Compound  Symmetry  System  Method  Remark  Result
near-surface H diffusion into the Al-terminated Al3Ti(110) slab  -  hydrogen at 1.4 atoms per nm², moving from its lowest energy minimum at depths up to 2.15 Å to its lowest at depths of 2.15 to 5 Å  RPBE on rescaled rev-vdW-DF2 geometries  not checked against measurements  overall barrier (without zero-point energy) 0.18 eV
hexagonal-phase La2O3(0001), bare  -  band of the La-O stretch of O bonded to Hf and two La (mixed with the Hf-Cl stretch of Cl bonded to Hf; one mode per cell) at the reacting site after the step HfCl4 → HfCl3* + Cl*, computational cell 1.2 nm² in area  DFT-PBEsol  such values missed their lab check in r2SCAN+rVV10; other bonds also changed, which the equation doesn't show; the product may have lower forms; less sure, as it couples to atoms that were held  harmonic wavenumber 321 cm-1
H-terminated InN(0001) apart from the reaction site  -  reaction C2H5* + H* → C2H6(g) (recombinative desorption) at two neighbouring top atoms (In-C2H5 and In-H), 75% H coverage of the top-layer atoms, lateral cell area 1.30 nm²  r2SCAN+rVV10  this method missed its lab check on barriers; its electronic state is in doubt  reverse barrier (from the adsorbed products) 1.63 eV
clean Mo(110) + 7.2 Cl/nm²  -  recoil ejection of MoCl from the surface, whole MoCl group kicked away from the surface along its normal, ligands shared with neighbours included, 10 Mo-Mo, 1 Mo-Cl and 2 Cl-Mo surface bonds, Mo 1.90 Å below the topmost atom, 0.84 nm² slab cell at 0 K  r2SCAN molecular dynamics  this method missed its lab check on differences between elements' cohesive energies; it probably has to squeeze past another atom; the threshold for a recoil of one of its atoms alone could be quite different  threshold recoil energy 10.1 eV; ratio of the threshold recoil energy to the frozen-atom removal energy 1.24
O vacancy in amorphous In–La–O with a cation ratio In:La of 5:1  -  -  DFT-r2SCAN  a learned potential made the glass; probably too shallow; leaves out levels buried in the valence band; some of its traps are shallow in r2SCAN, and may ionise in a larger cell  standard deviation over sites of the filled Kohn-Sham defect level (charge 0) 0.33 eV
monoclinic ZrO2  P21/c  N on O's site next to Ti on Zr's site, charge +4, at a 3-fold site of O, C1 symmetry, local vibrational mode: the highest of 2, mainly a stretch of O-N  DFT-r2SCAN  its lab check passed, but had no case like this  isotope shift of the harmonic wavenumber (¹⁵N in place of ¹⁴N at the defect's N) -23.1 cm-1; isotope shift of the harmonic wavenumber (¹⁸O in place of ¹⁶O at an O 1.34 Å from the defect's N) -19.7 cm-1
Al substituting for Si at the coincidence interface of tetragonal MoSi2(110) with β-Si3N4(0001)  -  one solute atom per 0.53 nm², matched at 3:1 surface cells, rotated by 29.9°, Si3N4 strained by 3.1% and 2.8%  RPBE  the same calculation in r2SCAN missed its lab check; an idealized interface, with no sites tried inside the Si3N4; the fracture surfaces are metastable; holds only for this coverage, as the guest rebuilds the face; includes a transfer of charge that parted faces wouldn't have  Rice-Wang change in the work of separation per solute atom (negative if embrittling) (solute on the Si3N4 fracture surface) -0.51 eV
O vacancy near the interface of SiO2 on a Si0.75Ge0.25(001) layer strained to the Si lattice  -  0.9 Å into the Si0.75Ge0.25 from interface 1, total charge 0, reaction: Si-Si + HCl → Si-Cl + H-Si  HISS  one path at one site in one model; more than one step, with one saddle converged; not checked against measurements  forward barrier 0.75 eV; reverse barrier 2.00 eV
gas-phase reaction between CrO2Cl2 and NH3 yielding the addition product CrO(NH2)(OH)Cl2  -  -  ωB97M-V//ωB97X-D3(BJ)  not checked against measurements; spin-contaminated; hybrids probably favor this open-shell state too much  reaction enthalpy at 298 K 22.4 kJ/mol; Gibbs energy of reaction at 100 °C and 1 bar 70.7 kJ/mol; Gibbs energy of reaction at 200 °C and 1 bar 83.4 kJ/mol; Gibbs energy of reaction at 300 °C and 1 bar 95.8 kJ/mol; Gibbs energy of reaction at 400 °C and 1 bar 107.8 kJ/mol
the reaction CH3CH2OH* → CH3CH2O* + H* on Ru(0001) precovered with 2.5 acac per nm²  -  1.59 nm² cell, acac: acetylacetonate  harmonic transition-state theory on RPBE//rev-vdW-DF2  an adsorbed state may be short-lived; the barrier may be too high, as the path starts above the reactants' lowest state  log10 of the backward rate constant in s⁻¹ (300 °C, per site at unit coverages) 3.4
H-covered (2×2)-In0.5Ga0.5P(001)  -  band of the umbrella of CH3 bonded to Zn (one mode per cell) at the reacting site after the step Zn(CH3)2(g) + H* → ZnCH3* + CH4(g) (at a surface P atom; with one H on each dimer), computational cell 1.3 nm² in area  rev-vdW-DF2  not checked against measurements; the product may have lower forms  infrared intensity (per cell, field normal to the surface) 0.1 km/mol
In-Ga-Zn oxide (amorphous, 1:3:2 metal atomic ratio)  -  Ga atom (neighbours O at 1.82, 1.85, 1.85 and 1.92 Å; nearest metal In at 3.01 Å; 4.56 Å from the defect) at an O vacancy with one H 2.4 Å away (charge 0; as H on metal; the missing O was bonded to 2 In, 1 Ga and 1 Zn; the metals nearest to the vacant site are In at 2.0 Å, In at 2.1 Å, Ga at 2.2 Å, Zn at 2.5 Å and Zn at 3.6 Å)  LAK on r2SCAN geometries  not checked against measurements; a learned potential made the glass; the isotropic part lacks core polarization; this form is never the stable one in HSE06  isotropic ⁶⁹Ga hyperfine coupling 126 MHz; principal ⁶⁹Ga hyperfine value (smallest in size) 119 MHz; principal ⁶⁹Ga hyperfine value (middle in size) 120 MHz; principal ⁶⁹Ga hyperfine value (largest in size) 138 MHz
ordered Hf0.5Zr0.5O2  Pc  Ta_Hf-Si_Hf complex, polar orthorhombic phase, Hf and Zr in alternate (001) planes, charge +1, C1 symmetry, local vibrational mode: the highest of 3, mainly a stretch of O-Si  HSE06 at r2SCAN's lattice  its lab check passed, but had no case like this  harmonic wavenumber 902 cm-1
MgZnSe2  P-4m2  Cu on Zn's site, an ordered alloy  DFT-HSE06  less sure for a partly filled d or f shell; a charge may not be stable; the host's gap may be too narrow; this method missed its lab check  transition level above valence band (+1/0) 0.03 eV; transition level below conduction band (+1/0) 2.91 eV
low-cristobalite SiO2(101) (single-silanol coverage: 4.9 nm⁻²)  -  band of the Ga-O stretch of OH bonded to Ga (one mode per cell) at the reacting site after the step Ga-O-H* + HfCl4 → Ga-O-HfCl3* + HCl (earlier: GaMe3 binds at O-H and loses Me as CH4, then H2O replaces the grafted group's Me with OH, releasing CH4 (twice)), computational cell 1.6 nm² in area  DFT-PBEsol  not checked against measurements; another conformer than in r2SCAN+rVV10; the product may have lower forms; less sure, as it couples to atoms that were held  infrared intensity (per cell, field normal to the surface) 5.1 km/mol
In-Ga-Zn oxide (amorphous, 1:4:1 metal atomic ratio)  -  Ga atom (bonded to 5 O; 3.70 Å from the defect) at an O vacancy with one H 3.1 Å away (charge -1; as H on metal; the missing O was bonded to 3 Ga; the metals nearest to the vacant site are Ga at 1.6 Å, Ga at 2.3 Å, Ga at 2.6 Å, Ga at 3.0 Å and Zn at 3.2 Å)  LAK on r2SCAN geometries  such values missed their lab check; a learned potential made the glass; it may ionize in a larger cell; metals trap two of the electrons, and in HSE06 such forms are almost never as stable as charge +1; includes a lasting rearrangement of the glass  quadrupole coupling C_Q of ⁷¹Ga 14.2 MHz